Simulation summary

1. NiSiGe (F-43m): PBEsol computed electronic band gap 0.0 eV
2. Ca6InGaO2 (Fm-3m), at 4 GPa: vdW-DF-C09 electronic density of states near the Fermi level (within about 0.2 eV) 0.747 states/eV per atom
3. beta-cristobalite-type germanium dioxide (I-42d), uniaxial [001] strain of +2.4%: r2SCAN-L strain energy Es 0.848 meV per atom, stress along the uniaxial loading direction (positive for tension) 0.625 GPa
4. TaRh2 (Cmmm), +1.6% biaxial strain in the (001) plane, other dimensions held: HSE06 electronic density of states near the Fermi level (within about 0.2 eV) 0.316 states/eV per atom, strain energy Es 14.07 meV per atom, mean in-plane stress (negative in compression) 9.176 GPa
5. ZrPd2Cd (Fm-3m): PBEsol ΔEf -0.6 eV atom⁻¹
6. rubidium hexachlorozirconate (Rb2ZrCl6) (R-3): r2SCAN+D3(BJ) computed electronic band gap 4.0 eV
7. Hg8Se5Te3 (P3m1): Stillinger-Weber (force field) second-order elastic constant C44 15.09 GPa, ν (Hill average) 0.344, polycrystalline longitudinal sound velocity 2.901 km/s, transverse wave speed cT in a polycrystalline solid 1.413 km/s, Debye characteristic temperature from elastic data 151.9 K
8. LiZn2ScSe4 (I-42m): PBEsol (remark: without LO-TO splitting) highest Γ-point phonon frequency 355 cm-1
9. Sr2CuZnO4 (P4/mmm), biaxially strained by +1% in the (001) plane: PBEsol wavenumber of the lowest-lying optical phonon at the Brillouin zone centre (negative if imaginary) 42.63 cm-1
10. Mg3ZnO4 (P-6m2), biaxially strained by +0.75% in the (0001) plane: PET-OMat-S (machine-learned potential) strain energy Es 0.909 meV per atom, mean in-plane stress (negative in compression) 1.645 GPa
11. HfWTi2C4 (Pmmm): PBEsol (remark: without LO-TO splitting) highest Γ-point phonon frequency 727 cm-1
12. ZrSiC2 (P3m1): PBEsol on HSE06 bands with spin–orbit coupling (remark: doubtful) hole mobility μh along [001] at 300 K 5.548 cm²/(V s)
13. K3TaSeTe3 (R3m), uniaxial [1-100] strain of +0.8%: HSE06 computed direct gap Eg,dir 2.045 eV, strain energy Es -0.044 meV per atom, stress along the uniaxial loading direction (positive for tension) -0.052 GPa
14. Mg2BeO3 (Cc): HSEsol+SOC computed direct gap Eg,dir 5.922 eV, direction-averaged hole mass mh (harmonic mean) 1.143 m0
15. Na2LaBiTe4 (P2/m): OFR2 V/N 33 Å³ per atom
16. V4InZnC2 (P-6m2): PBEsol wavenumber of the lowest-lying optical phonon at the Brillouin zone centre (negative if imaginary) 79.60 cm-1, phonon-induced electrical resistivity parallel to the basal plane at 300 K 27.71 μΩ cm, 300 K lattice-scattering resistivity along c 42.36 μΩ cm, λep 0.213, 300 K electron mean free path 7.586 nm
17. MgZn3S2Te2 (C2), uniaxial [100] strain of +0.8%: evGW0@r2SCAN computed direct gap Eg,dir 3.075 eV
18. TiNbAlN (P-6m2): HSE06 computed electronic band gap 0.0 eV
19. Na2Li2SrP2 (R-3m): PBEsol ΔEf -0.7 eV atom⁻¹
20. Sc2MoB6 (P6/mmm): TM electronic density of states near the Fermi level (within about 0.2 eV) 0.148 states/eV per atom
21. Ti3MnFe2 (P4/mmm), at 8 GPa: HSEsol electronic density of states near the Fermi level (within about 0.2 eV) 0.226 states/eV per atom, spin polarisation in the vicinity of the Fermi level -37.66 %, maximum site-projected spin moment 1.127 Bohr magnetons
22. Ba2AgCu (R3m), -3% biaxial strain in the (11-20) plane: PBEsol electronic density of states near the Fermi level (within about 0.2 eV) 0.668 states/eV per atom, average Fermi velocity 3.764 10⁵ m/s, strain energy Es 6.822 meV per atom, mean in-plane stress (negative in compression) -1.021 GPa
23. Ga2AlBN4 (R3m): PET-OMAD-S (machine-learned potential) Hill shear modulus 87.69 GPa, isotropic Young's modulus in the Voigt–Reuss–Hill (VRH) scheme 231.0 GPa, second-order elastic constant C11 307.5 GPa, second-order elastic constant C12 196.9 GPa, second-order elastic constant C13 99.00 GPa, second-order elastic constant C33 501.1 GPa
24. YCr2Ga2C (P4/mmm): optB88-vdW+SOC electronic density of states near the Fermi level (within about 0.2 eV) 0.660 states/eV per atom, maximum site-projected spin moment 1.371 Bohr magnetons, largest single-atom μ_orb (magnitude) 0.016 Bohr magnetons
25. Ba4N2FBr (R-3m): PET-MAD-S 1.6 (machine-learned potential) Hill shear modulus 23.38 GPa, isotropic Young's modulus in the Voigt–Reuss–Hill (VRH) scheme 59.52 GPa, second-order elastic constant C11 72.42 GPa, second-order elastic constant C12 26.99 GPa, second-order elastic constant C13 28.03 GPa, second-order elastic constant C33 83.07 GPa
26. L10 NiPd (P4/mmm): r2SCAN V/N 13 Å³ per atom
27. CdZn3SSe3 (P3m1): HSE06 ΔEf -0.8 eV atom⁻¹
28. YZrAg4 (Cmmm): r2SCAN-L electronic density of states near the Fermi level (within about 0.2 eV) 0.526 states/eV per atom
29. Mo3S5Se (Cm): HSE06 computed electronic band gap 0.0 eV
30. La3YO6 (P3m1): HSE06 wavenumber of the lowest-lying optical phonon at the Brillouin zone centre (negative if imaginary) 63.46 cm-1
31. SrCaPt2Ge6 (Amm2): r2SCAN (remark: without LO-TO splitting) highest Γ-point phonon frequency 248 cm-1
32. Cu2ZnSiS2Te2 (C2): SCAN+rVV10 CBM effective mass 0.16 m0